Computed values

hexagonal S5Sn3 (space group P63/mmc) by r2SCAN+rVV10 => volume 23.9 Å³ per atom
ZrSi2S6 (space group P21/c) by r2SCAN+D4 => volume 23.3 Å³ per atom
rhombohedral LaNbS6Sc2 (space group R3) by r2SCAN+rVV10 => volume 21.6 Å³ per atom
triclinic Li7Nb2O9 (space group P-1) by r2SCAN => volume 9.2 Å³ per atom